Calculated properties

With r2SCAN, we obtain for a Hg2ZnTe3(010) slab in #9 (6.8 Å thick film) a surface energy σ of 0.2 J m-2.
Calculations on a zinc dopant on a copper site (Zn_{Cu}) (site 2 of 3) in Co2NiCu3Al6 in #8 (substitution level 1/9) with HSE06 (remark: doubtful) yield a substitution energy of 0.9 eV.
Calculations on a MnCo4(110) slab in #87 (7.7 Å thick film) with BEEF-vdW yield a calculated band-gap energy of 0.0 eV.
With mTASK, we obtain for Rb2MnI6 in Fm-3m a magnetic moment per atom of 0.3 μB per atom.
Calculations on InAlGaNAs2 in #1 with HSE06 yield a calculated band-gap energy of 0.0 eV.
With HSE06, we obtain for the neutral oxygen vacancy (V_{O}) (site 3 of 4) in Li3AlGa2O6 in #8 (36-site supercell) a calculated max. energy gap near EF of 3.080 eV and a calculated energy gap between occupied and unoccupied states of 3.080 eV.
Calculations on V substituting for Zn (site 2 of 4) in 8H-ZnS in P63mc (1 in 24) with PBEsol (remark: doubtful: the cell isn't fully relaxed) yield a net μ_spin per cell of 3 Bohr magnetons and a highest spin magnetic moment among all atomic sites of 2.220 Bohr magnetons.
Calculations on an ordered AlP0.6As0.4(010) slab in #8 (7.8 Å thick film) with HISS (remark: doubtful: it includes the strain energy of another functional's geometry) yield a surface energy σ of 1.0 J m-2.